HSE06 gives Ca2P2O7 [C2/m] a formation enthalpy of -2.94 eV per atom. In the lab, Ca2P2O7 (beta, P41) shows a formation enthalpy of -3338.8 kJ/mol (298 K).
HSE06+D3(BJ) predicts that Zr3PtS4Se4 [P3m1] has a formation enthalpy of -1.32 eV per atom.
HSE06+D3(BJ) gives Nb2S3O [Pm] a formation enthalpy of -1.50 eV per atom.
HSE06 predicts that B2Al2NAsP2 [C2] has a formation enthalpy of -0.42 eV per atom.
PET-OMAD-S (machine-learned potential) gives the cesium calcium cadmium antimonide Cs2CaCdSb2 [P-4m2] a formation enthalpy of -0.66 eV per atom.
r2SCAN+rVV10 predicts that Sr2Pb4Te5S [C2/m] (remark: doubtful: it includes the strain energy of another functional's geometry) has a formation enthalpy of -1.04 eV per atom.
PET-OMat-S (machine-learned potential) gives the Ta-Au-Al compound TaAuAl [P4/nmm] a formation enthalpy of -0.26 eV per atom.
PET-OMAD-S (machine-learned potential) predicts that Ga8P7As [R3m] has a formation enthalpy of -0.39 eV per atom.
MACE-MPA-0 (machine-learned potential) predicts that the La-Pd-Sn compound LaPdSn [P-6m2] has a formation enthalpy of -0.92 eV per atom.
r2SCAN-L predicts that SbTe5 [P2/m] has a formation enthalpy of 0.02 eV per atom.
r²SCAN predicts that the Fe-Cu compound FeCu3 [P4/mmm] has a formation enthalpy of 0.18 eV per atom.
r2SCAN+SOC gives the zirconium titanium copper silicide ZrTiCu2Si4 [P4mm] a formation enthalpy of -0.48 eV per atom.
HSE06 gives Ti2C [Fd-3m] (remark: doubtful: it includes the strain energy of another functional's geometry) a formation enthalpy of -0.80 eV per atom.
LDA gives Ti2ZrN3 [I4/mmm] a formation enthalpy of -2.13 eV per atom.
PET-OMat-S (machine-learned potential) gives BaEu4Y [P4/mmm] a formation enthalpy of 0.05 eV per atom.
GGA-PBEsol predicts that the titanium silicide Ti3Si [Pm-3m] has a formation enthalpy of -0.48 eV per atom.
optB88-vdW predicts that Tl2PBi [I-42d] (remark: doubtful: it includes the strain energy of another functional's geometry) has a formation enthalpy of 0.26 eV per atom.
GGA-PBEsol gives the strontium indium tin oxide SrIn2SnO6 [R-3] a formation enthalpy of -1.94 eV per atom.
PET-MAD-S 1.6 (machine-learned potential) gives Hg6S2TeSe3 [P1] a formation enthalpy of -0.23 eV per atom.
HSE06 predicts that HfTi2Re [Immm] has a formation enthalpy of -0.30 eV per atom.
HSE06 gives Ba4AgAu3As2P2 [Imm2] (remark: doubtful: it includes the strain energy of another functional's geometry) a formation enthalpy of -0.97 eV per atom.
PET-MAD-S 1.6 (machine-learned potential) gives Na2HfF6 [P-31m] a formation enthalpy of -3.67 eV per atom.
r2SCAN+rVV10 gives the platinum palladium silicide PtPdSi [P4/nmm] a formation enthalpy of -0.61 eV per atom.
PET-OMat-S (machine-learned potential) gives Ag2Ga2Se3Te [C2] a formation enthalpy of -0.40 eV per atom.
PET-MAD-S 1.6 (machine-learned potential) gives the Y-Zr-Cu-Sn compound YZrCu2Sn2 [P-6m2] a formation enthalpy of -0.53 eV per atom.
SCAN+rVV10 predicts that SnSiS2Se2 [C2] has a formation enthalpy of -0.51 eV per atom.
GGA-PBEsol gives the lanthanum platinum bismuth oxide LaPtBiO6 [P312] a formation enthalpy of -1.64 eV per atom.
vdW-DF-C09 predicts that the barium bismuth chloride Ba4BiCl5 [Immm] has a formation enthalpy of -2.43 eV per atom.
GGA-PBEsol gives the La-Sc-Ni-Sn compound LaScNi2Sn2 [P-3m1] a formation enthalpy of -0.70 eV per atom.
PBEsol+D3 predicts that BeZn2SeTe2 [P3m1] has a formation enthalpy of -0.44 eV per atom.
N12 predicts that Ca2SeTe [P4/mmm] has a formation enthalpy of -1.61 eV per atom.
PET-MAD-S 1.6 (machine-learned potential) gives the Sc-Hf-Zr compound ScHfZr2 [Cmmm] a formation enthalpy of 0.05 eV per atom.